Hf4SSe9V in P3m1, no. 156, in the unit cell of Hf4ZrSSe9
functional: HSE06+D3(BJ)
net magnetic moment: 0.08 μB/atom

InLaSr2Te4 in P2/m, no. 10
functional: B1WC
theoretical smallest direct gap: 1.338 eV

RbMoTeO6 in P312
functional: r²SCAN-L
density of states within about 0.4 eV of the Fermi level: 0.186 states/eV per atom

HfSe3TeV in Pm, no. 6, ferromagnetic (001) sheets with alternating magnetization
functional: DFT (LDA)
net magnetic moment: 0.06 μB/atom

In2Ga3P4Sb in Cm, -2.4% uniaxial strain along [010]
functional: DFT-r2SCAN
longest distance from P to its first shell of neighbours: 2.562 Å
mean transverse strain: 0.572 %

HgK2SiTe4 in I-42m, no. 121, +1.5% [001] uniaxial strain, lateral dimensions fixed
functional: DFT-HSE06
theoretical band gap: 1.62 eV

H5InRb2 in P4/mmm, no. 123
functional: PET-OMAD-S (machine-learned potential)
shear modulus (Hill average): 10.94 GPa
Young's modulus (Hill average): 26.53 GPa
elastic constant C11: 29.50 GPa
elastic constant C12: 1.62 GPa
elastic constant C13: 8.41 GPa
elastic constant C33: 50.42 GPa

Mn5Fe2Pt7 in P4/mmm
functional: DFT-HSE06
remark: not the ground state
volume: 15.1 Å³/atom

Co4Ni3Pd2Pt in P4mm, no. 99
functional: EAM (force field)
elastic constant C44: 98.58 GPa
Poisson's ratio (Hill average): 0.354
longitudinal speed of sound in a polycrystal: 4.863 km/s
transverse speed of sound in a polycrystal: 2.312 km/s
elastic Debye temperature: 336.2 K

ScPO4 in Cmcm
functional: evGW0@r²SCAN
theoretical smallest direct gap: 7.311 eV

HgMg3S3Se in Amm2, no. 38
functional: DFT-HSE06
formation energy: -1.18 eV/atom

Ag6O7Si2 in P2/c, no. 13, +3% [010] uniaxial strain, lateral dimensions fixed
functional: r²SCAN0
theoretical band gap: 2.45 eV

Cd3S3TeZn in P3m1, no. 156, at 2 GPa
functional: SG4
volume: 24.6 Å³/atom

GeMg2O4 in I-42d, no. 122, (001) biaxial strain, ε = +3%
functional: rigid-ion Morse (force field)
energy relative to the unstrained cell: 4.356 meV/atom
mean in-plane stress, positive in tension: 2.118 GPa

CSiSn6 in P3m1, no. 156
functional: DFT-PBEsol
formation energy: 0.49 eV/atom

Ba2NbO6Sc in Amm2, no. 38
functional: WC
hole mass (harmonic mean over directions): 1.633 m_e